With r2SCAN with HSE06's shift, we obtain for amorphous Ta59Mg30Hf11 oxide (remark: a learned potential made the glass) a calculated Tauc band gap of 4.767 eV and a n(633 nm) of 2.025.